Q: What does RPBE//r²SCAN+rVV10 give for the reaction O-Zr(NMe2)(OH)2* + H2O → O-Zr(OH)3* + HNMe2 (co-reactant's ligand exchange; following O-H* + Zr(NMe2)4 → O-Zr(NMe2)3* + HNMe2 and then O-Zr(NMe2)3* + H2O → O-Zr(NMe2)2(OH)* + HNMe2 and then O-Zr(NMe2)2(OH)* + H2O → O-Zr(NMe2)(OH)2* + HNMe2; the grafted Zr is bonded to one O and one OH of the surface) on α-cristobalite SiO2(101) with 4.9 single silanols per nm² (1.63 nm² cell) (remark: not checked against measurements)?
A: The initial-state adsorption energy ΔE_ads (negative if energetically favourable) is -0.39 eV, the reaction energy from separated reactants to separated products is -0.65 eV, the ΔE_rxn from separated reactants to products still adsorbed on the surface is -0.83 eV and the E_des of the gas-phase product is 0.18 eV.

Task: estimate the RPBE//r²SCAN+rVV10 result for the reaction GeH3SiH3(g) → GeH2SiH3* + H* (dissociative adsorption) at the two atoms of one dimer (bare Ge and bare Ge) on otherwise H-passivated Ge(001)-2×1 surface (in-plane supercell area 2.56 nm²) (remark: not checked against measurements).
Answer: binding energy before reaction (negative if bound) 0.24 eV and reaction energy ΔE, separated reactants → product -0.98 eV